Computed values

PBEsol ΔSCF on r2SCAN+rVV10 geometries predicts that a surface Ir atom (bonded to 9 Ir, and to N of the adsorbate; 0.2 Å above the adsorbate-free surface's top heavy atom; one of 2 alike) beside intact adsorbed Ti(NMe2)4 on bare Ir(111) (coverage 0.98 per nm²) (remark: its lab check passed, but had no case like this) has an Ir 4f7/2 BE (vs. EF, one-point calibration to experiment) of 60.68 eV and an Ir 4f7/2 binding energy shift relative to the substrate peak of -0.12 eV.